First-principles data

DFT (PBEsol) gives a neutral missing Tl atom (site 1 of 2) in FrTl3I4 in Cmmm, #65 (32-atom cell, from the pure elements) a defect formation energy of 1.85 eV.
MACE-MPA-0 (machine-learned potential) gives a neutral missing Pd atom in WPd12 in Im-3, #204 (26-atom cell, W-rich) a defect formation energy of 1.26 eV.
PET-OMat-S (machine-learned potential) gives a neutral Si vacancy (10-fold site) in Ti2TaSi6 in C222 (36-atom cell, from the pure elements) a defect formation energy of 2.06 eV.
MACE-MPA-0 (machine-learned potential) gives a neutral O vacancy (site 2 of 2) in BaBiO3 in R3 (30-atom cell, from the pure elements) a defect formation energy of 1.15 eV.
PET-OMat-S (machine-learned potential) gives neutral interstitial Ag in AgCr4AlS8 in F-43m, #216 (28-atom cell, from the pure elements) (remark: not the ground state) a defect formation energy of 2.08 eV.
DFT (PBEsol) predicts that a neutral As-on-Cl antisite defect in Ca3AsClBr2 in P4/mmm, #123 (28-atom cell, from the pure elements) has a defect formation energy of 4.70 eV.
MS2 predicts that a neutral Tl-on-Cs antisite defect in CsMgTlF4 in I4mm, #107 (35-atom cell, from the pure elements) (remark: doubtful: it includes the strain energy of another functional's geometry) has a defect formation energy of 2.29 eV.
hybrid DFT (HSE06) predicts that a neutral missing Pt atom in Ti3Pt2PdZn2Al in Amm2, #38 (27-atom cell, from the pure elements) (remark: doubtful: it includes the strain energy of another functional's geometry) has a defect formation energy of 4.12 eV.
r2SCAN+rVV10 gives a neutral missing Fe atom in Ti4FeZn in P4/mmm, #123 (24-atom cell, from the pure elements) a defect formation energy of 1.41 eV.
hybrid DFT (HSE06) predicts that a neutral Te-on-Bi antisite (8-fold site) in BiTeO4 in Cc (24-atom cell, from the pure elements) (remark: doubtful: it includes the strain energy of another functional's geometry) has a defect formation energy of 2.96 eV.
PET-OMAD-S (machine-learned potential) predicts that a neutral missing Ag atom (12-fold site) in Ag6Sn5 in C2/m, #12 (33-atom cell, Ag-rich) has a defect formation energy of 0.62 eV.
DFT (r2SCAN) predicts that a neutral missing O atom (next to 2 Ca and 3 In) in CaIn2O4 (calcium indium oxide) in Cmcm, #63 (28-atom cell, from the pure elements) has a defect formation energy of 4.81 eV.
DFT (r2SCAN) predicts that a neutral missing Al atom (next to 6 Al, 3 Cr and 3 Ti) in Ti3CrAl2C2 in P3m1, #156 (32-atom cell, from the pure elements) (remark: doubtful: it includes the strain energy of another functional's geometry) has a defect formation energy of 2.36 eV.
MACE-MPA-0 (machine-learned potential) predicts that a neutral Sb-on-Zn antisite defect in Sr2ZnNSb in P2_1/m, #11 (30-atom cell, from the pure elements) has a defect formation energy of 0.98 eV.
DFT (r2SCAN) predicts that a neutral Sc vacancy (8-fold site) in Sc3CoCu2 in Cmmm (24-atom cell, from the pure elements) has a defect formation energy of 2.49 eV.
rev-vdW-DF2 predicts that a neutral missing Cu atom (site 2 of 3) in RuCu3Al4 in P4/mmm, #123 (32-atom cell, from the pure elements) (remark: doubtful: it includes the strain energy of another functional's geometry) has a defect formation energy of 0.18 eV.
DFT-LDA gives a neutral F interstitial in MnO2 in Fd-3m (24-atom cell, O-rich) (remark: not the ground state; doubtful: it includes the strain energy of another functional's geometry) a defect formation energy of 1.11 eV.
PET-MAD-S 1.6 (machine-learned potential) predicts that a neutral S-on-Sn antisite defect (next to 3 S) in Sn2SSe in R3m, #160 (28-atom cell, from the pure elements) (remark: doubtful: it includes the strain energy of another functional's geometry) has a defect formation energy of 1.05 eV.
DFT-LDA predicts that a neutral Rh-on-Sn antisite defect in Rh3Sn in P6_3/mmc, #194 (24-atom cell, Sn-rich) (remark: doubtful: it includes the strain energy of another functional's geometry) has a defect formation energy of 2.12 eV.
DFT (PBEsol) predicts that a neutral missing Mg atom in Mg3Ag3Sn in P6_3/m, #176 (28-atom cell, from the pure elements) has a defect formation energy of 0.87 eV.
r2SCAN+rVV10 predicts that a neutral Ni-on-Pd antisite (next to 4 Ni and 8 Pd) in Pd3Ni in P4/mmm (32-atom cell, Pd-rich) (remark: doubtful: it includes the strain energy of another functional's geometry) has a defect formation energy of 0.33 eV.
PET-OMat-S (machine-learned potential) gives a neutral Na-on-Fe antisite defect in NaAcFeH6 in P3m1, #156 (54-atom cell, from the pure elements) a defect formation energy of 1.36 eV.
MS0 gives neutral H at an interstitial site in BaAu2Ga2 in I4/mmm, #139 (25-atom cell, from the pure elements) (remark: doubtful: it includes the strain energy of another functional's geometry) a defect formation energy of -0.19 eV.
DFT (PBEsol) predicts that a neutral missing Ta atom in ZrTi2TaGe2 in P4mm, #99 (24-atom cell, from the pure elements) has a defect formation energy of 3.00 eV.